## BeCdSeTe in R3m
PBEsol+D3(BJ) results
volume: 24.0 Å³ per atom